First-principles data

| formula | space group | system | functional | remark | relaxation volume ΔV$_{rel}$ of the -2 charge state, Fermi energy at the valence band edge [Å^3] | V$_{rel}$ (q = -2, E$_{F}$ = CBM) [Å^3] | dΔE_f/dε for (001) in-plane biaxial strain (positive in tension), q = -2, ε$_{F}$ = 0 at the VBM [meV/%] | strain sensitivity of the defect formation energy under [100] uniaxial tensile stress, signed minimum over orientations (q = -2, Fermi level at VBM) [meV/%] | maximum strain derivative of the defect formation energy over orientations, uniaxial tension along [100], charge state -2, Fermi level at the VBM [meV/%] |
|---|---|---|---|---|---|---|---|---|---|
| wurtzite GaN | P6$_{3}$mc | Fe–Li defect pair (Fe$_\text{Ga}$–Li$_\text{Ga}$), in its lowest form at each charge | r2SCAN | not checked against measurements | 2.2 | -9.3 | -3 | -5 | 1 |